Simulation summary

Compound; Symmetry; Case; Method; Result; observed
Ni2GeNb; Pmmn, no. 59; (100) surface plane, slab thickness = 8.0 Å; GGA-PBE; "nearest-neighbor distance averaged over all atoms 2.456 angstrom; height difference between the highest and lowest nuclei in the film 6.383 angstrom; shortest interatomic contact 2.404 angstrom"; -
demicheleite-(Cl) (BiSCl); -; neutral S vacancy, 24-atom simulation cell; r²SCAN; "calculated largest energy gap near the Fermi level 1.841 eV; calculated electronic gap between occupied and empty levels 1.841 eV"; undoped BiSCl (SbSI type, Pnma): band gap 1.89 eV